Calculated properties

Mg2PdNi (P4/mmm)
functional: PBEsol+DMFT
largest persistent d-electron local moment in the paramagnet: 0.041 Bohr magnetons
largest instantaneous d-shell moment m_inst: 0.842 Bohr magnetons
quasiparticle mass enhancement: 1.108

Ni2SnSb (R-3m, rhombohedral), with the lattice vectors of Au2SnSb
functional: PBEsol+DMFT
largest persistent d-electron local moment in the paramagnet: 0.079 Bohr magnetons
largest instantaneous d-shell moment m_inst: 0.966 Bohr magnetons
quasiparticle mass enhancement: 1.341

SrRu2GeAs (I4mm, tetragonal)
functional: PBEsol+DMFT
largest persistent d-electron local moment in the paramagnet: 0.095 Bohr magnetons
largest instantaneous d-shell moment m_inst: 1.438 Bohr magnetons
quasiparticle mass enhancement: 1.130

MgCdMo2N4 (P-3m1, trigonal), with the lattice vectors of MgZnMo2N4
functional: PBEsol+DMFT
largest persistent d-electron local moment in the paramagnet: 0.051 Bohr magnetons
largest instantaneous d-shell moment m_inst: 1.650 Bohr magnetons

TiPt2S3Se3 (Cm, monoclinic), (001) in-plane biaxial strain of -2.25%, no out-of-plane cell relaxation
functional: PBEsol+DMFT
largest persistent d-electron local moment in the paramagnet: 0.038 Bohr magnetons
largest instantaneous d-shell moment m_inst: 1.484 Bohr magnetons

La2Co2PbSi (P4mm, tetragonal), with the lattice vectors of La2Co2GeSi
functional: PBEsol+DMFT
largest persistent d-electron local moment in the paramagnet: 0.370 Bohr magnetons
largest instantaneous d-shell moment m_inst: 1.437 Bohr magnetons
quasiparticle mass enhancement: 1.581

MgVO3 (Cmcm, orthorhombic), (100) in-plane biaxial strain of +1.6%, no out-of-plane cell relaxation
functional: PBEsol+DMFT
largest persistent d-electron local moment in the paramagnet: 1.015 Bohr magnetons
largest instantaneous d-shell moment m_inst: 1.586 Bohr magnetons

MoW3S8 (P-6m2)
functional: PBEsol+DMFT
largest persistent d-electron local moment in the paramagnet: 0.000 Bohr magnetons
largest instantaneous d-shell moment m_inst: 1.718 Bohr magnetons

orthorhombic SrCuO2
functional: PBEsol+DMFT
largest persistent d-electron local moment in the paramagnet: 0.928 Bohr magnetons
largest instantaneous d-shell moment m_inst: 0.973 Bohr magnetons

NiB (Cmcm)
functional: PBEsol+DMFT
largest persistent d-electron local moment in the paramagnet: 0.028 Bohr magnetons
largest instantaneous d-shell moment m_inst: 1.054 Bohr magnetons
quasiparticle mass enhancement: 1.166

WRu3Cu2 (P4/mmm, tetragonal)
functional: PBEsol+DMFT
largest persistent d-electron local moment in the paramagnet: 0.479 Bohr magnetons
largest instantaneous d-shell moment m_inst: 1.610 Bohr magnetons
quasiparticle mass enhancement: 1.307

Nb2WB6 (R-3m, rhombohedral), with the lattice vectors of Mo2WB6
functional: PBEsol+DMFT
largest persistent d-electron local moment in the paramagnet: 0.079 Bohr magnetons
largest instantaneous d-shell moment m_inst: 1.675 Bohr magnetons
quasiparticle mass enhancement: 1.037

Nb4W3Mo2 (P-3m1)
functional: PBEsol+DMFT
largest persistent d-electron local moment in the paramagnet: 0.072 Bohr magnetons
largest instantaneous d-shell moment m_inst: 1.736 Bohr magnetons
quasiparticle mass enhancement: 1.053

RuCo2GeSi2 (P4mm, tetragonal)
functional: PBEsol+DMFT
largest persistent d-electron local moment in the paramagnet: 0.324 Bohr magnetons
largest instantaneous d-shell moment m_inst: 1.411 Bohr magnetons
quasiparticle mass enhancement: 1.423

NaRuO3 (P21/m)
functional: PBEsol+DMFT
largest persistent d-electron local moment in the paramagnet: 0.724 Bohr magnetons
largest instantaneous d-shell moment m_inst: 1.724 Bohr magnetons
quasiparticle mass enhancement: 1.741

Nb4GeSiN2 (P-6m2)
functional: PBEsol+DMFT
largest persistent d-electron local moment in the paramagnet: 0.100 Bohr magnetons
largest instantaneous d-shell moment m_inst: 1.688 Bohr magnetons
quasiparticle mass enhancement: 1.084

CrTiCoSi (F-43m, cubic), with the lattice vectors of CrMnCoSi
functional: PBEsol+DMFT
largest persistent d-electron local moment in the paramagnet: 0.782 Bohr magnetons
largest instantaneous d-shell moment m_inst: 1.924 Bohr magnetons
quasiparticle mass enhancement: 1.505

Au4MnCu (P2/m)
functional: PBEsol+DMFT
largest persistent d-electron local moment in the paramagnet: 3.859 Bohr magnetons
largest instantaneous d-shell moment m_inst: 3.944 Bohr magnetons

MnS2 (R-3m, rhombohedral)
functional: PBEsol+DMFT
largest persistent d-electron local moment in the paramagnet: 2.913 Bohr magnetons
largest instantaneous d-shell moment m_inst: 3.185 Bohr magnetons

Ti2Al (I4/mcm, tetragonal)
functional: PBEsol+DMFT
largest persistent d-electron local moment in the paramagnet: 0.222 Bohr magnetons
largest instantaneous d-shell moment m_inst: 1.675 Bohr magnetons
quasiparticle mass enhancement: 1.215

TiGaSi (Cmcm, orthorhombic), (001) in-plane biaxial strain of +2.4%, no out-of-plane cell relaxation
functional: PBEsol+DMFT
largest persistent d-electron local moment in the paramagnet: 0.147 Bohr magnetons
largest instantaneous d-shell moment m_inst: 1.637 Bohr magnetons
quasiparticle mass enhancement: 1.135

ZrTiO4 (C2), +3% biaxial strain in the (001) plane, other dimensions held
functional: PBEsol+DMFT
largest persistent d-electron local moment in the paramagnet: 0.047 Bohr magnetons
largest instantaneous d-shell moment m_inst: 1.169 Bohr magnetons

hexagonal NbB2, sheared by +3.6% between the [11-20] and [0001] axes
functional: PBEsol+DMFT
largest persistent d-electron local moment in the paramagnet: 0.097 Bohr magnetons
largest instantaneous d-shell moment m_inst: 1.678 Bohr magnetons
quasiparticle mass enhancement: 1.062

NbSi4C5 (I-4m2, tetragonal)
functional: PBEsol+DMFT
largest persistent d-electron local moment in the paramagnet: 0.172 Bohr magnetons
largest instantaneous d-shell moment m_inst: 1.652 Bohr magnetons
quasiparticle mass enhancement: 1.091